{"formula": "Y4GeO8", "sg": "Pnma", "case": "Ce on Y's site, site 4c at 0.02 0.25 0.03, in the growth that favours it most", "xc": "r2SCAN with HSE06 band edges", "formation energy E_f of the defect with charge +1 for a Fermi level at the top of the valence band [eV]": -2.57, "formation energy E_f of the defect with charge 0 for a Fermi level at the top of the valence band [eV]": 0.86, "formation energy E_f of the defect with charge -2 for a Fermi level at the top of the valence band [eV]": 8.82, "formation energy E_f of the defect with charge -3 for a Fermi level at the top of the valence band [eV]": 11.84}
{"formula": "NiV2S6", "sg": "C2/m", "xc": "r2SCAN+rVV10", "exfoliation energy [meV/Å^2]": 24.2, "E_exf per atom [meV atom⁻¹]": 71, "monolayer density of states at the Fermi level [per eV per atom]": 0.22, "valence–conduction band overlap in the monolayer [eV]": 0.62, "work function W of the 2D sheet [eV]": 5.82}
{"formula": "hexagonal GaN", "case": "Be-for-Ga substitution complexed with a Zn-for-Ga substitution (Be_Ga–Zn_Ga)", "xc": "HSE06", "remark": "shallow levels aren't counted", "lowest stable charge state q_min [e]": -2}
{"formula": "Ag2CdSnSe2S2", "sg": "Fmm2", "case": "(101) surface, Se2S termination above 2 Ag, from the bulk band edges", "xc": "r2SCAN+rVV10", "CBM depth below vacuum [eV]": 5.44}
{"formula": "CdSnF6", "sg": "R-3", "case": "O on F's site", "xc": "r2SCAN with HSE06 band edges", "E_ZPL (hole capture, initial charge -1) [eV]": 4.04, "relaxation energy E_rel (hole capture, initial charge -1) [eV]": 1.38, "mean phonon energy of the q → q + 1 hole-capture transition with q = -1 [meV]": 52, "lower limit of the Huang-Rhys parameter for hole capture at q = -1": 26.6, "classical NMP hole-capture barrier (initial charge state -1) [eV]": 1.27, "luminescence peak if a centre of charge -1 captures a hole radiatively [eV]": 2.65}
{"formula": "Hf2N2S", "sg": "Immm", "case": "N on S's site", "xc": "r2SCAN with HSE06 band edges", "number of unpaired electrons (q = 0)": 1, "number of unpaired electrons (q = -1)": 0.00}
{"formula": "half-Heusler NbRuSb", "sg": "F-43m", "case": "(100) surface, half a plane of Ru termination above NbSb, from the bulk band edges", "xc": "HSE06", "ionization potential [eV]": 4.41}
{"formula": "beta-Li3PO4", "case": "Mg-for-Li substitution (Mg_Li), 2a site, fractional coordinates 0, 0.16, 0, growth limit where the defect forms most readily", "xc": "r2SCAN with HSE06 band edges", "formation energy E_f of the defect with charge +1 for a Fermi level at the top of the valence band [eV]": -3.62, "formation energy E_f of the defect with charge 0 for a Fermi level at the top of the valence band [eV]": 3.37, "formation energy E_f of the defect with charge -1 for a Fermi level at the top of the valence band [eV]": 11.34}
{"formula": "MgCd3S4", "sg": "P-43m", "case": "Cd-site vacancy (V_Cd)", "xc": "r2SCAN+rVV10 with HSE06 band edges", "remark": "further charges may be stable", "zero-phonon line energy E_ZPL for capture of an electron by the defect with charge -1 [eV]": 1.16, "reorganization energy for electron capture by the q = -1 defect [eV]": 0.57, "average phonon energy ⟨ħω⟩ for electron trapping at a defect of charge -1 [meV]": 23, "lower bound on the electron–phonon coupling strength (Huang–Rhys S) for electron capture at defect charge -1": 24.3, "classical CC-diagram barrier to nonradiative electron trapping by a defect of charge -1 [eV]": 0.16, "photoluminescence peak energy for radiative recombination of a conduction-band electron with the defect in charge state -1 [eV]": 0.60}
{"formula": "MoAl5", "sg": "R-3c", "case": "(0001) surface, 3 Al termination above MoAl2", "xc": "r2SCAN", "workfunction [eV]": 4.30}
{"formula": "Sr8Bi4OF2", "sg": "I4/mmm", "case": "(101) surface, half a plane of SrO termination above Sr, from the bulk band edges", "xc": "r2SCAN+rVV10", "CBM depth below vacuum [eV]": 1.53}
{"formula": "Rb3NaTiO4", "sg": "P2_1/c", "case": "(100) surface, Rb termination above O, from the bulk band edges", "xc": "HSE06", "ionization potential [eV]": 4.10}
{"formula": "V2Te2O9", "sg": "P2_1/c", "case": "native vanadium interstitial, growth conditions most conducive to defect formation", "xc": "r2SCAN with HSE06 band edges", "remark": "further charges may be stable", "E_form (E_F at midgap) [eV]": 0.46}
{"formula": "Mg3TaRh4", "sg": "Pmmm", "case": "(011) surface, MgRh termination above TaRh", "xc": "r2SCAN", "workfunction [eV]": 3.70}
{"formula": "CaAu3Al7", "sg": "R-3c", "case": "(0001) surface, ending in half a plane of Ca over 3 Al", "xc": "r2SCAN", "shift of the outer Ca atoms toward the vacuum, relative to the slab midplane [Å]": -0.13}
{"formula": "ZrMnIr", "sg": "Imma", "case": "(001) surface, 2 Mn termination above Zr", "xc": "r2SCAN", "workfunction [eV]": 4.00}
{"formula": "Sc5CP2", "sg": "Pbam", "case": "(110) surface, Sc termination above ScP", "xc": "r2SCAN", "workfunction [eV]": 3.11}
{"formula": "La2Ag2O2TeSe", "sg": "P4mm", "case": "N on Se's site, in the growth that favours it most", "xc": "r2SCAN with HSE06 band edges", "remark": "further charges may be stable", "formation energy E_f of the defect with charge 0 for a Fermi level at the top of the valence band [eV]": 4.84, "formation energy E_f of the defect with charge -1 for a Fermi level at the top of the valence band [eV]": 5.19}
{"formula": "In0.5Sc0.5TaO4", "sg": "P2/c", "case": "random alloy", "xc": "HSE06", "conduction band edge near k = (0.12, 0, −0.36) relative to the VBM [eV]": 5.69, "conduction band edge near k = (0.27, 0.5, −0.36) relative to the VBM [eV]": 5.83, "conduction band edge near k = (0.05, 0.5, −0.34) relative to the VBM [eV]": 5.87, "conduction band edge near k = (0.36, 0, 0.39) relative to the VBM [eV]": 6.04}
{"formula": "Na2PdO2", "sg": "Immm", "case": "Na vacancy, in the growth that favours it most", "xc": "r2SCAN with HSE06 band edges", "remark": "further charges may be stable", "formation energy E_f of the defect with charge 0 for a Fermi level at the top of the valence band [eV]": 1.17, "formation energy E_f of the defect with charge -1 for a Fermi level at the top of the valence band [eV]": 1.96}
{"formula": "SrYF5", "sg": "C2/c", "case": "Mg-for-Y substitution (Mg_Y), growth conditions most conducive to defect formation", "xc": "r2SCAN with HSE06 band edges", "remark": "further charges may be stable", "E_form (E_F at midgap) [eV]": -0.77}
{"formula": "Ba2LaMoO6", "sg": "C2/m", "case": "(11-1) surface, ending in O over LaMoO2, from the bulk band edges", "xc": "HSE06", "ionization potential [eV]": 3.93}
{"formula": "CdAlBr4", "sg": "P-1", "xc": "r2SCAN+rVV10", "d_NN(Al–Br) [Å]": 2.27, "d_NN(Cd–Cd) [Å]": 2.62}
{"formula": "Ni2In-type MnNiGe", "case": "(10-10) surface, half a plane of Mn termination above NiGe", "xc": "r2SCAN", "average surface stress (f_xx + f_yy)/2 (positive in tension) [N/m]": 1.4}
{"formula": "ZnIn3AsTe4", "sg": "P1", "case": "(013) surface, InTe2 termination above ZnIn2AsTe, from the bulk band edges", "xc": "HSE06", "ionization potential [eV]": 5.64}
{"formula": "TlSn2Br5", "sg": "I4/mcm", "case": "(102) surface, Sn termination above Br, from the bulk band edges", "xc": "r2SCAN+rVV10", "CBM depth below vacuum [eV]": 3.72}
{"formula": "Pr3WO6(BO3)", "sg": "P6_3", "case": "(11-20) surface, Pr termination above Pr and 2 O", "xc": "r2SCAN", "surface formation energy [J/m2]": 1.10}
{"formula": "CaMnSn", "sg": "P4/nmm", "case": "(001) surface, ending in Ca over Sn, from the bulk band edges", "xc": "r2SCAN", "CBM depth below vacuum [eV]": 2.35}
{"formula": "Cs5Nb2S4Cl9", "sg": "Immm", "case": "S vacancy", "xc": "r2SCAN+rVV10 with HSE06 band edges", "(0/-) level relative to the valence band maximum [eV]": 2.19, "(0/-) level's depth below the conduction band minimum [eV]": 0.49}
{"formula": "Cu3NbSe2S2", "sg": "Cmm2", "case": "F-for-S substitution (F_S)", "xc": "r2SCAN with HSE06 band edges", "PL band width W(300 K) for hole capture by the 0 state [eV]": 0.32}
{"formula": "KNa2YSi6O15", "sg": "Imma", "case": "Na antisite on the K site (Na_K), growth conditions most conducive to defect formation", "xc": "r2SCAN with HSE06 band edges", "E_form (E_F at midgap) [eV]": 0.05}
{"formula": "brucite Mg(OH)2", "sg": "P-3m1", "case": "neutral H-site vacancy (V_H), hydrogen chemical potential at its upper limit", "xc": "r2SCAN+rVV10", "formation energy without structural relaxation [eV]": 3.12, "ΔM_tot [Bohr magnetons]": 1}